Crystal & Symmetry & System & Theory & Remark & Result \\
\hline
clean Rh(111) & - & band of the antisymmetric N-C stretch of CH3 bonded to N (mixed with the rock of CH3 bonded to N; the higher in wavenumber of 2 such; one mode per cell) at the reacting site before the step NMe2* + H* → HNMe2 (earlier: HNMe2 dissociates at a bond to H), cell area 1.0 nm² & rev-vdW-DF2 & such values missed their lab check in r2SCAN+rVV10 & harmonic wavenumber 1106 cm-1 \\
Ta2N & P-3m1 & free-standing 2.45 nm thick (0001) film, 15 atomic layers, both faces Ta-terminated and cut 1.26 Å above the next N layer & DFT (r2SCAN) & not checked against measurements & excess energy over the bulk crystal (0 K) 0.210 eV/atom; excess energy per nominal surface area (0 K) 3.09 J/m² \\
bilayer of a-HfO$_2$ on top of a-SiO$_2$ & - & O atom (bonded to 1 Si at 1.61 Å and 1 Hf at 1.99 Å with an angle of 133°; 3.3 Å from the defect's centre; 0.7 Å into the amorphous SiO2 from the interface) at interstitial H (charge -1; 2.3 Å into the amorphous SiO2 from the interface) in a stack & HSE06 ΔSCF & atoms' shifts narrowly missed their lab check; one small model of the interface & core-level O 1s binding-energy shift (relative to the same atom without the defect) -0.50 eV \\
free-standing (001) slab of polar orthorhombic (Pca21) HfO$_2$ with 6 cation layers & - & polar axis ∥ c, HF coverage of 1 per 26 Å² cell on each face, face signs from as-cut P & PBEsol on r2SCAN+rVV10 geometries & not checked against measurements; the film left that phase as it relaxed, and what it became depends on the search & excess energy per surface area (mean of both faces, relative to the crystal and free HF at 0 K) 0.070 J/m²; energy relative to the bulk monoclinic (P21/c) phase and free HF at 0 K 79.1 meV per cation \\
indium zinc oxide (amorphous, 1 In per 2 Zn) & - & O atom (bonded to 4 Zn; 3.22 Å from the defect) at an O vacancy holding one H (charge -1; as H on metal; the missing O was bonded to 4 Zn; nearest metals Zn at 1.7 Å, Zn at 1.7 Å, Zn at 1.9 Å, Zn at 2.3 Å and Zn at 3.2 Å) & DFT (r2SCAN) & such values missed their lab check; a learned potential made the glass; it may ionize in a larger cell; metals trap two of the electrons, and in HSE06 such forms are almost never as stable as charge +1; the sign means little, as η is near 1 & quadrupole coupling C_Q of ¹⁷O 1.15 MHz; field-gradient asymmetry η 0.96 \\
anatase TiO$_2$ (I41/amd) doped with Sn on 1.56% of the Ti sites (4.6×10²⁰ cm⁻³) & - & neutral dopants on a regular lattice, r2SCAN cell of the dopant-free crystal, SOC off & TASK on r2SCAN geometries & not checked against measurements & number of free carriers per dopant in the host's bands 0.00 \\
gas-phase dissociative ionization e⁻ + HfCl3(hmds) → HfCl2(hmds)⁺ (rearranged) + Cl + 2 e⁻ & - & hmds: bis(trimethylsilyl)amido & B2GP-PLYP-D3(BJ)//ωB97X-D3(BJ) & not checked against measurements & thermochemical threshold energy at 0 K 10.68 eV \\
Ni-terminated δ-Ni$_2$Si(100) slab with H in a subsurface interstitial position & - & axes b < a < c, weakest-bound H of an adlayer of 9.6 atoms/nm² (5 per cell) moved into its most stable site no more than 2.15 Å below the surface, other H atoms left on the surface & r2SCAN+rVV10 on rescaled rev-vdW-DF2 geometries & the same calculation in rev-vdW-DF2 missed its lab check on pure metals; reference state: metastable, as a structure with two adatoms bonded lies lower & energy relative to H on the surface 0.91 eV \\
reaction Mo((CH3)3CN)2Cl2* + Al* → Mo((CH3)3CN)2Cl* + AlCl* on Mo(110) precovered with 14.3 Al per nm² & - & surface cell area 1.75 nm² & rev-vdW-DF2 & this method missed its lab check on clean surfaces' barriers; an adsorbed state may be short-lived; it may split as it lands & activation barrier from the separately adsorbed reactants 0.41 eV \\
clean Ir(111) & - & loss peak (mostly the symmetric B-F stretch of F bonded to B) in the infrared difference spectrum (after less before, reacting groups only, field normal to the surface, 20 cm-1 line width) of the step F* + BF2* → BF3 (earlier: BF3 dissociates at its bond to F), cell area 1.0 nm² & r2SCAN+rVV10 & such values missed their lab check in r2SCAN+rVV10; the product may have lower forms & harmonic wavenumber 1105 cm-1 \\
gas-phase proton-transfer reaction SiHCl$_2$OH + H$_2$O → SiCl$_2$(OH)$_2$ + H$_2$ & - & - & r2SCAN-D4//ωB97X-D3(BJ) & - & reaction enthalpy at 298 K -106.6 kJ/mol \\
Al(C$_2$H$_5$)$_2$* + CuI* -> Al(C$_2$H$_5$)$_2$I* + Cu* on Al/Cu-terminated η2 CuAl (001) (lattice parameters b < c < a) & - & - & harmonic transition-state theory on optB88-vdW//rev-vdW-DF2 & the same calculation in rev-vdW-DF2 missed its lab check on barriers & log10 of the forward rate constant in s⁻¹ (200 °C, per site at unit coverages) 5.1; log10 of the forward rate constant in s⁻¹ (300 °C, per site at unit coverages) 6.4; log10 of the forward rate constant in s⁻¹ (400 °C, per site at unit coverages) 7.4; log10 of the backward rate constant in s⁻¹ (300 °C, per site at unit coverages) 8.1 \\
nickel interstitial in amorphous As$_2$Se$_3$ & - & q = 0, average of the lowest-energy sites of the cells & HSE06 on r2SCAN geometries & not checked against measurements; a learned potential made the glass; the guest binds to a flaw of the glass in some cells & solution energy (against a free Ni atom) -3.81 eV \\
initially adsorbate-free β-Si$_3$N$_4$(0001) surface in a rearranged configuration, carrying adsorbed Cl at 4.0/nm² & - & 1.50 nm² surface cell & r2SCAN+rVV10 & a rebuilt layer, which a real surface needn't reach & mean Bader charge before the modification (surface Si bonded to 1 Cl of the added atoms) 3.11 e; mean Bader charge after the modification (surface Si bonded to 1 Cl of the added atoms) 3.16 e; mean length of the intact back bonds to N before the modification (surface Si bonded to 1 Cl of the added atoms) 1.722 Å; mean length of the intact back bonds to N after the modification (surface Si bonded to 1 Cl of the added atoms) 1.723 Å \\
SiF$_2$I$_2$/Ti$_5$Si$_3$(0001) with mixed Si/Ti termination & - & - & r2SCAN+rVV10//rev-vdW-DF2 & the same calculation in rev-vdW-DF2 missed its lab check; run without spin, with rev-vdW-DF2's change with spin added; the program warned about an electronic state; an adsorbate has partly split & adsorption energy (negative if bound) -2.72 eV; formation energy (against HF(g), SiH4(g), HI(g) and H2(g)) -6.71 eV \\
gaseous Zr(O)H & - & name: hydridooxozirconium & ωB97M-V//ωB97X-D3(BJ) & - & adiabatic electron affinity 1.18 eV \\
chlorinated rutile TiO2(110), with 2.6 terminal Cl and 2.6 bridging Cl per nm² & - & C atom (bonded to 3 H and C) of intact adsorbed EtSH, coverage 0.87 per nm² & HSE06 ΔSCF on r2SCAN+rVV10 geometries & its lab check passed, but had no case like this & core-level C 1s binding energy (from the vacuum level of the adsorbate-free surface, calibrated to one measured line) 290.73 eV \\
a-InGaZnO (In:Ga:Zn = 3:2:1) & - & In atom (bonded to 5 O and 1 H; to 6 O without the defect; 2.22 Å from the defect) at an O vacancy holding one H (charge +1; as H on metal; the missing O was bonded to 3 In and 1 Ga; nearest metals In at 2.1 Å, In at 2.3 Å, In at 2.3 Å, Ga at 2.4 Å and Ga at 3.7 Å) & DFT (r2SCAN) & such values missed their lab check, which had only other elements; a learned potential made the glass & quadrupole coupling C_Q of ¹¹⁵In 217 MHz; field-gradient asymmetry η 0.31 \\
ordered Hf$_{0.5}$Zr$_{0.5}$O$_2$ & Pc, No. 7 & V$_{O}$–V$_{O}$ center, Hf2Zr2-coordinated O site (⟨d⟩ 2.19 Å) and Hf2Zr2-coordinated O site (⟨d⟩ 2.19 Å), net magnetization 1 μB at charge +1, 0 μB at charge 0, charge +1 in a metastable form & DD-r2SCAN & the host also self-traps holes; such values missed their lab check & emission width at 0 K (hole capture at charge 0) 0.43 eV \\
complex of Mo(CH$_3$)$_2$Cl$_3$ with Al(CH$_3$)$_2$Cl formed when Mo(CH$_3$)Cl$_4$ and Al(CH$_3$)$_3$ exchange ligands in the gas phase & - & total electron spin 1/2 & PW6B95-D3(BJ)//ωB97X-D3(BJ) & not checked against measurements & enthalpy at 298 K relative to the separated reactants -155.9 kJ/mol \\
Al$_2$O$_3$/GaN(0001) & - & Al atom (bonded to 4 O at 1.75 to 1.89 Å; 2.4 Å from the defect's centre; 2.2 Å into the amorphous Al2O3 from the interface at the Ga face (0001) of GaN) at an O vacancy with added H (charge +1; 0.7 Å into the amorphous Al2O3 from the interface at the Ga face (0001) of GaN) in a stack & HSE06 ΔSCF & atoms' shifts narrowly missed their lab check; one small model of the interface; the glass has partly ordered; the frozen core made Al's shifts 12% off in test molecules & core-level Al 2p binding-energy shift (relative to the same atom without the defect) 1.01 eV \\
gallium zinc oxide (amorphous, 1 Ga per 5 Zn) & - & O atom (neighbours Ga at 1.80 Å (which has 3 O), Zn at 2.06 Å (4 O), Zn at 2.11 Å (4 O), Zn at 2.16 Å (4 O); 2.41 Å from the defect) at an O vacancy (charge +2; the missing O was bonded to 2 Ga and 1 Zn; nearest metals Ga at 1.9 Å, Zn at 2.2 Å, Zn at 3.3 Å, Zn at 3.5 Å and Zn at 3.5 Å) & r2SCAN with half a core hole & such values missed their lab check; a learned potential made the glass; includes a lasting rearrangement of the glass & shift of the onset of the O K-edge absorption (relative to the same atom without the defect) -0.94 eV; shift of the centroid of the O K-edge absorption (relative to the same atom without the defect) -0.17 eV \\
amorphous Hf0.5Zr0.5O2 on amorphous SiO2 & - & O atom (bonded to 1 Si at 1.61 Å and 1 Zr at 1.94 Å with an angle of 136°; 2.8 Å from the defect's centre; 0.4 Å into the amorphous SiO2 from the interface) at an O vacancy (charge 0; 0.3 Å into the amorphous Hf0.5Zr0.5O2 from the interface) in a stack & HSE06 ΔSCF & atoms' shifts narrowly missed their lab check; one small model of the interface & core-level O 1s binding-energy shift (relative to the same atom without the defect) -0.14 eV \\
Al$_3$Hf & I4/mmm, No. 139 & free-standing (101) slab, 1.16 nm thick,, D0₂₂ structure, 13 atomic layers, Al-terminated on both faces with the cut 0.90 Å above the next Al layer, 300 K, current along [010] & DFT (r2SCAN) & not checked against measurements; partly reconstructed from the ideal cut & ballistic conductance per width (Fermi level shifted by -0.2 eV) 6.99 G₀/nm; ballistic conductance per width (Fermi level shifted by -0.1 eV) 6.72 G₀/nm; ballistic conductance per width (Fermi level shifted by +0.1 eV) 5.12 G₀/nm; ballistic conductance per width (Fermi level shifted by +0.2 eV) 4.79 G₀/nm \\